* Y6As5S [P3112]: r2SCAN+rVV10 magnetic moment per atom 0.00 Bohr magnetons per atom
* MnGa3 [P42/mnm]: r²SCAN magnetic moment per atom 0.00 Bohr magnetons per atom